amorphous InGaZnO4 of low density (4.75 g/cm³), O atom (bonded to 1 In and 2 Ga at 1.82 to 2.26 Å), defect-free, quenched sample 6 by r²SCAN (remark: such values missed their lab check; a learned potential made the glass) -> quadrupole coupling C_Q of ¹⁷O 5.54 MHz, field-gradient asymmetry η 0.42